DFT results

cristobalite-type BAsO4 in I-4, -3% biaxial strain in the (001) plane by optB86b-vdW -> strain energy 4.487 meV atom⁻¹, avg. in-plane stress (+ = tension) -1.811 GPa